DFT results

## CuAu-I In0.5Al0.5As, temperature: 300
Boltzmann equation in r2SCAN+rVV10 results
isotropically averaged lattice contribution to the thermal conductivity at 300 K (vdW-corrected r2SCAN): 24.7 W/(m K)
lattice thermal conductivity along the least conductive direction at 300 K (BTE, r2SCAN): 20.08 W/(m K)
ratio of maximum to minimum directional lattice thermal conductivity at 300 K from the Boltzmann transport equation with the r2SCAN functional: 1.34
average phonon linewidth-to-frequency ratio at 300 K from the Boltzmann transport equation with r2SCAN: 0.47 %
fraction of the phonon thermal conductivity carried by interband tunneling at 300 K (r2SCAN BTE): 0.16 %